DFT results

r2SCAN meta-GGA predicts that the PdSeI2(100) surface [P-1] (thickness t = 12.3 Å) has a CBM depth below vacuum of 5.25 eV.